Simulation summary

| Formula | System | Functional | Remark | NQCC C_Q for ¹⁷O [MHz] |
|---|---|---|---|---|
| amorphous InGaZnO4 | O atom (bonded to 4 In; 2.46 Å from the defect) at an O vacancy (charge 0; the missing O was bonded to 3 In and 1 Zn; nearest metals In at 1.3 Å, In at 2.1 Å, Zn at 2.2 Å, In at 2.9 Å and Ga at 3.0 Å) | HSE06 on r2SCAN geometries | such values missed their lab check; a learned potential made the glass | -2.09 |